DFT results

Compound	Space group	Case	Theory	Remark	Result
IrInO4	I41md	at the lattice parameters of IrAlO4	HSE06	-	theoretical band gap 0.0 eV
Al2AsPSe8	C2	-	SevenNet-0+D3(BJ) (machine-learned potential)	without LO-TO splitting	highest zone-center phonon 360 cm-1